Simulation summary

Compound & Symmetry & Case & Functional & Remark & Result & measured \\
\hline
CrWSb$_{2}$ & P$\bar{6}$m2, #187 & on the lattice of WMoSb2 & rSCAN & - & density of states within about 0.2 eV of the Fermi level 0.390 states/eV per atom; mean Fermi velocity 3.408 10⁵ m/s; spin polarisation near the Fermi level -10.78 %; largest spin moment on one atom 3.606 μB & - \\
Ti$_{3}$HfSi$_{4}$ & Pmmm, #47 & +2% uniaxial strain along [010] & DFT (PBEsol) & - & density of states within about 0.2 eV of the Fermi level 0.578 states/eV per atom; energy relative to the unstrained cell 1.552 meV/atom; uniaxial stress, positive in tension 1.559 GPa & - \\
CsCl-type RhMn & - & - & DFT (PBEsol) & - & density of states within about 0.2 eV of the Fermi level 0.766 states/eV per atom; mean Fermi velocity 4.104 10⁵ m/s; spin polarisation near the Fermi level 76.34 %; shear modulus (Hill average) 95.88 GPa; Young's modulus (Hill average) 249.2 GPa; elastic constant C11 294.1 GPa & - \\
manganese gallium nitride & Pm$\bar{3}$m, #221 & +0.8% biaxial strain in the (001) plane & DFT (PBEsol) & - & density of states within about 0.2 eV of the Fermi level 0.686 states/eV per atom; spin polarisation near the Fermi level -29.09 %; largest spin moment on one atom 1.022 μB; energy relative to the unstrained cell 2.269 meV/atom; mean in-plane stress, positive in tension 4.451 GPa & unstrained Mn3GaN (cubic, Pm-3m): ordered moment 2.34 μB (for Mn, 4.2 K) \\
MnCo3PbGa3 & R3 & - & DFT (PBEsol) & doubtful & density of states within about 0.2 eV of the Fermi level 0.402 states/eV per atom; spin polarisation near the Fermi level -17.50 % & - \\
Ga$_{2}$S$_{2}$Se & P$\bar{3}$m1, #164 & on the lattice of Al2S2Se & PBE+D3(BJ) & - & density of states within about 0.2 eV of the Fermi level 0.399 states/eV per atom & - \\
BiRuO3 & R3c & +2.25% shear strain between [0001] and [1-100] & r2SCAN meta-GGA & - & density of states within about 0.2 eV of the Fermi level 0.617 states/eV per atom; energy relative to the unstrained cell 1.628 meV/atom; shear stress 1.905 GPa & - \\
AlCu$_{2}$Ni & R$\bar{3}$m, #166 & - & TPSS & - & density of states within about 0.2 eV of the Fermi level 0.602 states/eV per atom; mean Fermi velocity 4.426 10⁵ m/s & - \\
fcc iridium & - & - & PW91 & - & density of states within about 0.2 eV of the Fermi level 0.964 states/eV per atom; mean Fermi velocity 7.590 10⁵ m/s & - \\
Ga4Sb3N & P-43m & - & LAK & - & density of states within about 0.2 eV of the Fermi level 0.365 states/eV per atom & - \\
6R-tantalum diselenide & - & started as R3m (form 2) & DFT-LDA & - & density of states within about 0.2 eV of the Fermi level 0.600 states/eV per atom & - \\
Ti2ZrTa2Si5 & R3m & - & PBE+SOC & - & density of states within about 0.2 eV of the Fermi level 0.580 states/eV per atom & - \\